PtSn4-type IrSn4 / DFT (PBEsol) (remark: doubtful) / mean density of states in a window of roughly ±0.2 eV centred on EF: 0.444 states/eV per atom
AgPdMn2As2(001) slab (P-4m2), 19.5 Å slab / DFT (PBEsol) (remark: not the ground state) / mean density of states in a window of roughly ±0.2 eV centred on EF: 0.501 states/eV per atom / electron spin polarization in an energy window around EF: -18.80 % / maximum site-projected spin moment: 3.914 μ_B
ScSbSeTe2 (R3m) / PBE+D3(BJ) (remark: doubtful) / mean density of states in a window of roughly ±0.2 eV centred on EF: 0.021 states/eV per atom
PtCu4 (R-3m), (10-11) surface, 4.5 Å film / DFT (PBEsol) (remark: doubtful: the k-mesh, or the interpolation on it, may be too coarse) / mean density of states in a window of roughly ±0.2 eV centred on EF: 0.415 states/eV per atom
LiNi2Sn(110) slab (Fm-3m), 10.6 Å slab / DFT-LDA / mean density of states in a window of roughly ±0.2 eV centred on EF: 0.658 states/eV per atom
hcp Al (P63/mmc) / MS2 / mean density of states in a window of roughly ±0.2 eV centred on EF: 0.408 states/eV per atom / mean magnitude of the group velocity on the Fermi surface: 15.33 10⁵ m/s
hexagonal close-packed Y(10-11) slab, 5.4 Å slab / vdW-DF-C09 / mean density of states in a window of roughly ±0.2 eV centred on EF: 2.229 states/eV per atom
TaMo4, (0001) slab, approx. thickness: 14 Å, orientation: {111} (parent cubic basis) / r2SCAN meta-GGA / mean density of states in a window of roughly ±0.2 eV centred on EF: 0.657 states/eV per atom